r²SCAN+rVV10//rev-vdW-DF2 run on N2H4 adsorbate on the Mo(110) slab with a pre-existing adlayer of 1.7 Cp rings/nm², surface cell area 1.75 nm² (remark: the same calculation in rev-vdW-DF2 missed its lab check on clean surfaces; the clean surface's cell may differ in width) finished: change in adsorption energy relative to the clean surface (positive = weaker binding) = 0.34 eV
optB88-vdW//rev-vdW-DF2 run on atomic H adsorbed on Ru(0001) precovered with 1.3 dmpd per nm², 1.59 nm² cell, dmpd: 2,4-dimethylpentadienyl (remark: the same calculation in rev-vdW-DF2 missed its lab check on clean surfaces; the clean surface's cell may differ in width) finished: change in adsorption energy relative to the clean surface (positive = weaker binding) = 0.05 eV
r²SCAN+rVV10//rev-vdW-DF2 run on Ti(N(CH3)2)2Cl2 adsorbed on Si-terminated C54-TiSi2(111) precovered with 17.6 Si per nm², surface cell area 1.36 nm² (remark: the same calculation in rev-vdW-DF2 missed its lab check on clean surfaces; the surface itself rearranges; the layer rearranges into a lower form than its reference; the layer has a lower arrangement that the search missed; the search may have missed a lower arrangement of the layer; it binds differently on the clean surface) finished: change in adsorption energy relative to the clean surface (positive = weaker binding) = 1.02 eV
r²SCAN+rVV10//rev-vdW-DF2 run on SiH2I2 adsorbed on Si-terminated CoSi2(111) precovered with 4.0 (Cp) per nm², surface cell area 1.49 nm² (remark: the same calculation in rev-vdW-DF2 missed its lab check on clean surfaces; the clean surface's cell may differ in width) finished: change in adsorption energy relative to the clean surface (positive = weaker binding) = -0.05 eV
optB88-vdW//rev-vdW-DF2 run on SiH3 adsorbed on Si-terminated NiSi2(111) precovered with 3.3 (EtCp) per nm², surface cell area 1.54 nm² (remark: the same calculation in rev-vdW-DF2 missed its lab check on clean surfaces; the layer has a lower arrangement that the search missed; the search may have missed a lower arrangement of the layer; the clean surface's cell may differ in width) finished: change in adsorption energy relative to the clean surface (positive = weaker binding) = 0.44 eV
RPBE//rev-vdW-DF2 run on H/NiSi(111) (Ni/Si termination, Si precoverage 13.0 nm⁻²), surface cell area 1.54 nm² (remark: the same calculation in rev-vdW-DF2 missed its lab check on clean surfaces; the search may have missed a lower arrangement of the layer; the clean surface's cell may differ in width) finished: change in adsorption energy relative to the clean surface (positive = weaker binding) = 0.06 eV
rev-vdW-DF2 run on CH2CH adsorbed on CH-precovered Ir(111) with 7.8 CH per nm², surface cell area 1.03 nm² (remark: this method missed its lab check on clean surfaces; an adsorbed state may be short-lived) finished: change in adsorption energy relative to the clean surface (positive = weaker binding) = 0.42 eV
RPBE//rev-vdW-DF2 run on NH3 adsorbate on the Rh(111) slab with a pre-existing adlayer of 1.9 Cp rings/nm², surface cell area 1.57 nm² (remark: the same calculation in rev-vdW-DF2 missed its lab check on clean surfaces; the clean surface's cell may differ in width) finished: change in adsorption energy relative to the clean surface (positive = weaker binding) = 0.31 eV
rev-vdW-DF2 run on SiH3CH3 adsorbed on Si-terminated IrSi(011) (axes b < a < c) precovered with 3.2 (Cp) per nm², 1.57 nm² cell (remark: this method missed its lab check on clean surfaces; it may split as it lands; the clean surface's cell may differ in width) finished: change in adsorption energy relative to the clean surface (positive = weaker binding) = 0.08 eV
rev-vdW-DF2 run on Al(CH3)2_ad on the NiAl(110) facet terminated by both Al and Ni and already bearing CO at a surface density of 8.5 nm⁻², surface cell area 0.94 nm² (remark: this method missed its lab check on clean surfaces; it binds differently on the clean surface) finished: change in adsorption energy relative to the clean surface (positive = weaker binding) = 0.29 eV
RPBE//rev-vdW-DF2 run on Co(CH2CHCH2)(CO)2_ad on the CoSi(100) facet terminated by both Co and Si and already bearing CO at a surface density of 3.8 nm⁻², surface cell area 1.56 nm² (remark: the same calculation in rev-vdW-DF2 missed its lab check on clean surfaces; an adsorbed state may be short-lived; the clean surface's cell may differ in width) finished: change in adsorption energy relative to the clean surface (positive = weaker binding) = 0.06 eV
RPBE//rev-vdW-DF2 run on Al(N(CH3)2)3 adsorbed on Al/Rh-terminated RhAl(110) precovered with 12.4 F per nm², surface cell area 1.77 nm² (remark: the same calculation in rev-vdW-DF2 missed its lab check on clean surfaces; the surface itself rearranges; the layer rearranges into a higher form than its reference, and a lower one may exist; an adsorbed state may be short-lived; the layer has a lower arrangement that the search missed; may include a further rebuilding of the surface; it binds differently on the clean surface) finished: change in adsorption energy relative to the clean surface (positive = weaker binding) = 0.46 eV